First-principles data

Q: What does DD-r2SCAN give for Ni on Al's site in rhombohedral LaAlO3 (space group R-3c) (net spin 0 μB at charge +1 and 1 μB at charge 0)?
A: The ΔQ (+1/0) is 1.99 amu^½ Å and the largest atom displacement on changing charge state, +1/0 is 0.16 Å.

Q: What does HSE give for a substitutional Zn impurity at the Ti site in rutile titanium dioxide (space group P42/mnm) (spin-polarized, total moment 1 μB at charge state -1 and 0 μB at charge state -2) (remark: one charge is never the lowest (negative U); depends on the cell's size)?
A: The ΔQ (-1/-2) is 3.45 amu^½ Å and the largest atom displacement on changing charge state, -1/-2 is 0.27 Å.

Q: What does r²SCAN give for a defect pair of Ni at an interstitial site and a substitutional Se dopant in silicon (Si) (spin-polarized, total moment 1 μB at charge state +1 and 0 μB at charge state 0)?
A: The ΔQ (+1/0) is 1.09 amu^½ Å and the largest atom displacement on changing charge state, +1/0 is 0.10 Å.

Task: estimate the r²SCAN result for a substitutional N impurity at the O site in cuprite (cuprous oxide) (spin-polarized, total moment 1 μB at charge state 0 and 0 μB at charge state -1).
Answer: ΔQ (0/-1) 1.53 amu^½ Å and largest atom displacement on changing charge state, 0/-1 0.06 Å

Task: estimate the HSE result for O interstitial near the amorphous HfO2/amorphous In2O3 interface (1.1 Å into the amorphous In2O3 from interface 2, bonded to 2 In + 1 O at charge +2, bonded to 1 Hf + 3 In at charge -2) (remark: one site in one model; the glass itself may hold the carrier; includes a wider rearrangement of the stack; the defect moves or rebonds away from this site; not converged with the cell's size; its depth differs with its charge; this method missed its lab check; includes rebonding).
Answer: ΔQ (+2/0) 40.9 amu^½ Å

Task: estimate the HISS result for a substitutional Ir impurity at the Al site in aluminum nitride (AlN) (spin-polarized, total moment 3 μB at charge state -1 and 2 μB at charge state -2).
Answer: ΔQ (-1/-2) 5.05 amu^½ Å and largest atom displacement on changing charge state, -1/-2 0.34 Å

Q: What does HSE give for In on Hf's site next to Nb on Hf's site in monoclinic HfO2 (space group P21/c) (net spin 1 μB at charge -1 and 2 μB at charge -2, in a metastable form at charge -1) (remark: the pair isn't bound at some charges)?
A: The ΔQ (-1/-2) is 1.46 amu^½ Å and the largest atom displacement on changing charge state, -1/-2 is 0.11 Å.

Task: estimate the HISS result for a defect pair of H at an interstitial site and H at an interstitial site in β-silicon nitride (total magnetic moment 1 μB for q = -1 and 0 μB for q = -2, metastable configuration at q = -1) (remark: one charge is never the lowest (negative U); the pair isn't bound at some charges).
Answer: ΔQ (-1/-2) 1.47 amu^½ Å and largest atom displacement on changing charge state, -1/-2 0.31 Å

Q: What does HISS give for a defect pair of an O-site vacancy and a substitutional Ti impurity at the In site in bixbyite indium oxide (6-fold O-coordinated In site, mean distance 2.19 Å, total magnetic moment 1 μB for q = +2 and 0 μB for q = +1, metastable configuration for q = +1) (remark: a lower state was found; one charge is never the lowest (negative U); the pair isn't bound at some charges)?
A: The ΔQ (+2/+1) is 3.64 amu^½ Å and the largest atom displacement on changing charge state, +2/+1 is 0.22 Å.

Task: estimate the HSE result for an O vacancy near the interface of HfO2/SiO2 on Si(001) (model 2) (1.0 Å into the amorphous SiO2 from interface 3, the second interface of SiO2 with HfO2, at a site bonded to 2 Si) (remark: one site in one model; one charge is only metastable; not converged with the cell's size; this method missed its lab check; includes rebonding).
Answer: ΔQ (+2/0) 33.8 amu^½ Å

Task: estimate the HISS result for a defect pair of a substitutional Sn impurity at the Si site and a substitutional F impurity at the O site in α-quartz silica (space group P3221) (total magnetic moment 1 μB for q = 0 and 0 μB for q = -1, metastable configuration at q = 0) (remark: it has rearranged away from the named sites).
Answer: ΔQ (0/-1) 6.37 amu^½ Å and largest atom displacement on changing charge state, 0/-1 0.70 Å

Task: estimate the r²SCAN result for a substitutional Ta impurity at the Al site in α-alumina (spin-polarized, total moment 2 μB at charge state 0 and 3 μB at charge state -1).
Answer: ΔQ (0/-1) 1.02 amu^½ Å and largest atom displacement on changing charge state, 0/-1 0.07 Å

Task: estimate the HSE result for a defect pair of H at an interstitial site and a substitutional Sn impurity at the Zn site in zinc oxide (ZnO) (total magnetic moment 0 μB for q = +3 and 1 μB for q = +2, metastable configuration at q = +3) (remark: one charge is never the lowest (negative U); the pair isn't bound at some charges).
Answer: ΔQ (+3/+2) 6.51 amu^½ Å and largest atom displacement on changing charge state, +3/+2 1.42 Å

Q: What does r²SCAN give for a defect pair of O at an interstitial site and H at an interstitial site in zinc-blende SiGe (space group F-43m) (ordered alloy, total magnetic moment 1 μB for q = 0 and 0 μB for q = -1) (remark: one charge is never the lowest (negative U))?
A: The ΔQ (0/-1) is 3.44 amu^½ Å and the largest atom displacement on changing charge state, 0/-1 is 0.32 Å.

Q: What does r²SCAN give for a substitutional Y impurity at the Si site in 4H-silicon carbide (at a cubic (k) Si lattice site, total spin moment 0 μB in the +1 charge state and 1 μB in the 0 charge state) (remark: the spin is unsure; may be a broken-symmetry spin state; one charge would lose its carrier to a band)?
A: The ΔQ (+1/0) is 1.40 amu^½ Å and the largest atom displacement on changing charge state, +1/0 is 0.14 Å.

Q: What does HISS give for a substitutional Cu impurity at the Zn site in zinc-blende ZnS (spin-polarized, total moment 1 μB at charge state 0 and 0 μB at charge state -1)?
A: The ΔQ (0/-1) is 1.69 amu^½ Å and the largest atom displacement on changing charge state, 0/-1 is 0.08 Å.

Q: What does r²SCAN give for Cd on Sn's site in rutile SnO2 (space group P42/mnm) (net spin 1 μB at charge -1 and 0 μB at charge -2)?
A: The ΔQ (-1/-2) is 1.22 amu^½ Å and the largest atom displacement on changing charge state, -1/-2 is 0.08 Å.

Task: estimate the HISS result for a defect pair of a N-site vacancy and a substitutional Fe impurity at the Ga site in gallium nitride (GaN) (spin-polarized, total moment 4 μB at charge state 0 and 3 μB at charge state -1).
Answer: ΔQ (0/-1) 4.05 amu^½ Å and largest atom displacement on changing charge state, 0/-1 0.46 Å

Q: What does HSE give for an O vacancy near the interface of SiO2 on Si3N4 (model 2) (0.6 Å into the amorphous SiO2 from interface 1, at a site bonded to 2 Si) (remark: one site in one model; this method missed its lab check; includes rebonding)?
A: The ΔQ (+2/0) is 12.9 amu^½ Å.

Task: estimate the HSE result for N on O's site in HfZrO4 (space group Pc) (on the O site with 1 Hf + 2 Zr neighbours at a mean 2.11 Å, net spin 0 μB at charge +3 and 1 μB at charge +2, in a metastable form at charge +2) (remark: it has rearranged away from the named sites).
Answer: ΔQ (+3/+2) 5.29 amu^½ Å and largest atom displacement on changing charge state, +3/+2 0.65 Å

Q: What does HISS give for a defect pair of a substitutional N impurity at the O site and a substitutional Mg impurity at the Zn site in monoclinic IGZO (InGaZnO4) (space group P2/m) (cation-ordered structure, O site coordinated by 2 Ga + 2 Zn, average distance 1.99 Å, total magnetic moment 1 μB for q = +2 and 0 μB for q = +1, metastable configuration for q = +1) (remark: one charge is never the lowest (negative U); the pair isn't bound at some charges)?
A: The ΔQ (+2/+1) is 2.67 amu^½ Å and the largest atom displacement on changing charge state, +2/+1 is 0.17 Å.

Q: What does r²SCAN give for a substitutional Co impurity at the B site in zinc-blende boron nitride (spin-polarized, total moment 1 μB at charge state +1 and 2 μB at charge state 0)?
A: The ΔQ (+1/0) is 0.89 amu^½ Å and the largest atom displacement on changing charge state, +1/0 is 0.07 Å.

Task: estimate the HSE result for V_As near the Al2O3/InAs(001) interface (In-terminated InAs) (d = 2.0 Å from interface 1 on the InAs side, upper InAs (001) face with cation termination contacting Al2O3, 4×In coordination) (remark: one site in one model; one charge is only metastable; a nearby site is lower; a lower state of another sort isn't counted; includes a wider rearrangement of the stack; the defect moves or rebonds away from this site; not converged with the cell's size; this method missed its lab check; includes rebonding).
Answer: ΔQ (+1/-1) 26.8 amu^½ Å

Q: What does HISS give for Li on Ga's site next to a vacancy of O in beta-Ga2O3 (space group C2/m) (on the Ga site with 6 O neighbours at a mean 2.00 Å and the O site with 3 Ga neighbours at a mean 1.87 Å, net spin 1 μB at charge -1 and 0 μB at charge -2, in a metastable form at charge -1) (remark: one charge is never the lowest (negative U))?
A: The ΔQ (-1/-2) is 3.45 amu^½ Å and the largest atom displacement on changing charge state, -1/-2 is 0.26 Å.

Task: estimate the HSE result for H interstitial near the amorphous Al2O3/amorphous Si3N4 interface (site in a-Si3N4 at 4.0 Å from interface no. 2, coordinated by 1 N in the +1 state and by 1 N in the -1 state) (remark: one site in one model; one charge is only metastable; the H stays a proton, with its electrons on the stack's own atoms; this method missed its lab check; includes rebonding).
Answer: ΔQ (+1/0) 10.8 amu^½ Å

Q: What does DD-r2SCAN give for a substitutional W dopant in cubic diamond (carbon) (spin-polarized, total moment 0 μB at charge state -2 and 1 μB at charge state -3) (remark: an unsure charge correction)?
A: The ΔQ (-2/-3) is 2.04 amu^½ Å and the largest atom displacement on changing charge state, -2/-3 is 0.13 Å.

Task: estimate the r²SCAN result for a substitutional Ta impurity at the Ga site in CuAu-I ordered InGaAs2 (spin-polarized, total moment 0 μB at charge state +2 and 1 μB at charge state +1).
Answer: ΔQ (+2/+1) 1.42 amu^½ Å and largest atom displacement on changing charge state, +2/+1 0.04 Å

Q: What does HSE give for Cl on Te's site in ZnTe (space group F-43m) (net spin 1 μB at charge 0 and 0 μB at charge -1) (remark: one charge is never the lowest (negative U))?
A: The ΔQ (0/-1) is 16.41 amu^½ Å and the largest atom displacement on changing charge state, 0/-1 is 1.36 Å.

Task: estimate the HISS result for Os on In's site in zinc-blende InP (space group F-43m) (net spin 0 μB at charge +1 and 1 μB at charge 0).
Answer: ΔQ (+1/0) 2.44 amu^½ Å and largest atom displacement on changing charge state, +1/0 0.13 Å

Task: estimate the HSE result for interstitial H near the interface of non-crystalline SiO2 on β-Ga2O3(010) (host a-SiO2, depth from interface 2: 0.6 Å, bonded neighbors: 1 O at q = +1, 1 Ga at q = -1) (remark: one site in one model; one charge is only metastable; this method missed its lab check; includes rebonding).
Answer: ΔQ (+1/0) 8.4 amu^½ Å

Task: estimate the HISS result for Co on La's site in hexagonal La2O3 (space group P-3m1) (net spin 5 μB at charge +1 and 4 μB at charge 0).
Answer: ΔQ (+1/0) 2.49 amu^½ Å and largest atom displacement on changing charge state, +1/0 0.14 Å

Q: What does HSE give for interstitial H near the interface of SiO2 on the polar faces of Al0.25Ga0.75N (3.6 Å into the amorphous SiO2 from interface 1, the metal face, (0001), of Al0.25Ga0.75N against SiO2, bonded to 1 O at charge +1, bonded to 1 Si at charge -1) (remark: one site in one model; the defect moves or rebonds away from this site; not converged with the cell's size; its depth differs with its charge; this method missed its lab check; includes rebonding)?
A: The ΔQ (+1/-1) is 21.9 amu^½ Å.